First-principles data

formula & symmetry & functional & inverse screening length μ [Å⁻¹] \\
\hline
orthorhombic CaHSeI & Ima2, orthorhombic & a fit to the RPA's screening (on r2SCAN's bands) & 1.17 \\